First-principles data

## NbTaC2 (R3m)
PET-OMAD-S (machine-learned potential) results
lowest ω_opt(Γ) (< 0 if imaginary): 101.9 1/cm

## t-PtBi2, (0001) plane strained biaxially by -3%
GGA-PBEsol results
remark: doubtful
density of states within about 0.2 eV of the Fermi energy: 0.338 states/eV per atom
strain energy: 17.35 meV/atom

## elpasolite K2NaCrF6
MACE-MPA-0 (machine-learned potential) results
bulk modulus K: 40 GPa

## LaN (Fm-3m), keeping the InN lattice
LAK results
calculated VBM–CBM gap: 0.00 eV

## RuAs (P63mc)
r²SCAN results
volume per atom: 20.1 Å³ per atom

## La3AlO6 (R32)
SevenNet-l3i5 (machine-learned potential) results
volume per atom: 15.6 Å³ per atom

## GaAl4As5 (Imm2)
PET-MAD-S 1.6+D3(BJ) (machine-learned potential) results
Debye characteristic temperature from elastic data: 368.7 K

## cubic VO
GGA-PBEsol results
density of states within about 0.2 eV of the Fermi energy: 1.131 states/eV per atom
⟨v_F⟩: 4.517 10⁵ m/s

## PtHgSi (F-43m)
AM05 results
density of states within about 0.2 eV of the Fermi energy: 0.481 states/eV per atom
⟨v_F⟩: 8.321 10⁵ m/s

## WMo4As4P (Cm), (001) plane strained biaxially by +0.8%
GGA-PBEsol results
lattice parameter along the a axis: 14.50 Å
unit cell dimension b: 3.318 Å
c-axis lattice parameter: 6.565 Å
mass density: 9.509 g/cm3
mean nearest-neighbour distance: 2.492 Å
minimum first-shell distance around P: 2.447 Å

## Sc3Al2InN6 (C2/m), (001) plane strained biaxially by -1.5%
PBE0 results
calculated VBM–CBM gap: 2.63 eV

## InGa4AlP6 (P3m1)
r²SCAN results
calculated VBM–CBM gap: 1.39 eV

## HfTi8 (Amm2)
PET-MAD-S 1.6 (machine-learned potential) results
bulk modulus K: 104 GPa

## La2Au4CdGe (R-3m), (10-10) plane strained biaxially by +0.8%
GGA-PBEsol results
out-of-plane strain normal to (10-10): -1.078 %

## Hf3ZrO8 (P-4m2)
GGA-PBEsol results
volume per atom: 10.9 Å³ per atom

## CdHgSn2S4 (P3m1)
PET-OMat-S (machine-learned potential) results
remark: doubtful: it relaxed to a cell whose proportions differ from the given one's by over 8%; without LO-TO splitting
ω_max(Γ): 224 1/cm